Calculated properties

Calculations on the etch step *W + *NH2 + HF(g) → *W-F + NH3(g) (HF turning NH2 into NH3; once the site has reacted with 2 HF) on bare tetragonal W2N(001), of the β-Mo2N type (1.46 nm² surface cell) with RPBE//r²SCAN+rVV10 (remark: not checked against measurements; a better way to the gas may need less; its electronic state is in doubt; the surface is metastable, as it has a lower form) yield an E_des of the gaseous product of 1.30 eV.
With RPBE//r²SCAN+rVV10, we obtain for the etch step *Al + *NH + HCl(g) + H2O(g) → *Al-Cl + *NH-H + H2O(g) (HCl splitting its H-Cl bond over Al and NH, with H2O as the proton's relay) on OH/H-terminated AlN(10-10) (one OH per surface Al, one H per surface N) (0.93 nm² surface cell) (remark: not checked against measurements; a better way to the gas may need less; the surface is metastable, as it has a lower form) a desorption energy of the gas-phase product of 0.04 eV.
With HSE06-D3(BJ)//r²SCAN+rVV10, we obtain for the etch step (*Ge)SiCl3 + *Si-Cl → *Ge-*Si + SiCl4(g), where the two that stay were already bonded before the step (SiCl4 leaving, with a neighbour's Cl; once the site has reacted with 2 Cl2; Ge in place of two of the site's Si neighbours) on Si(100)-(2×1) slab fully Cl-capped at the dimers, one Cl per dimer atom (1.18 nm² surface cell) (remark: r2SCAN+rVV10 missed its lab check on desorption; a better way to the gas may need less; includes the strain of a crowded layer) an E_des of the gaseous product of 0.15 eV.
Calculations on the etch step (*O)3SiF + HF(g) + H2O(g) → (*O)2SiF2 + *OH + H2O(g) (HF breaking the Si-O back bond, with H2O as the proton's relay; biaxially strained by +2%) on α-cristobalite SiO2(101) slab terminated by 4.9 single Si–OH groups per nm² of surface (1.70 nm² surface cell) with r²SCAN+rVV10 (remark: not checked against measurements; a better way to the gas may need less) yield a desorption energy of the gas-phase product of 0.58 eV.